{"formula": "Mg2Cd2Te3Se", "sg": "C2", "xc": "GGA-PBEsol", "hole effective mass (harmonic mean over directions) [m_0]": 0.281}
{"formula": "W2SeTe3", "sg": "P3m1", "case": "-2.4% biaxial strain in the (0001) plane", "xc": "SevenNet-l3i5+D3(BJ) (machine-learned potential)", "volume per atom [A^3/atom]": 22.6}
{"formula": "zhangpeishanite (BaFCl)", "case": "under 1.5 GPa", "measured": "BaFCl (tetragonal, P4/nmm) at ambient pressure: density = 4.51 g/cm³ (291 K); BaFCl (PbFCl type, P4/nmm) at ambient pressure: a = 4.394 Å", "xc": "r²SCAN", "lattice parameter a [Å]": 4.357, "c [Å]": 7.159, "density [g/cm3]": 4.687, "average nearest-neighbor distance [Å]": 2.811, "shortest center-to-vertex distance in the Cl coordination polyhedron [Å]": 3.173, "distance from chlorine to the furthest atom in its first coordination sphere [Å]": 3.325}
{"formula": "double perovskite Cs2AgInBr6", "sg": "Fm-3m", "xc": "GGA-PBE", "isotropic shear modulus μ (Hill approximation) [GPa]": 3.94, "isotropic Young's modulus in the Voigt–Reuss–Hill (VRH) scheme [GPa]": 11.14, "elastic constant C11 [GPa]": 23.32, "elastic constant C12 [GPa]": 21.04, "elastic constant C44 [GPa]": 8.42}
{"formula": "NbW3", "sg": "Cmmm", "xc": "revTPSS", "near-Fermi-level density of states (DOS, window half-width ≈ 0.2 eV) [states/eV per atom]": 0.392, "average band velocity magnitude at E_F [10⁵ m/s]": 7.504}
{"formula": "rhombohedral NaNbO3", "sg": "R3c", "measured": "NaNbO3 (orthorhombic perovskite, Pbcm): band gap = 3.45 eV", "xc": "PBEsol0", "calculated electronic band gap [eV]": 4.78}
{"formula": "8H-ZnS", "measured": "ZnS (phase not stated): electron mass = 0.28 m_e (at Γ)", "xc": "r²SCAN", "electron effective mass [m_0]": 0.20}
{"formula": "HfTi2NbN4", "sg": "P2/m", "xc": "GGA-PBEsol", "shortest center-to-vertex distance in the Ti coordination polyhedron [Å]": 2.124, "distance from titanium to the furthest atom in its first coordination sphere [Å]": 2.132}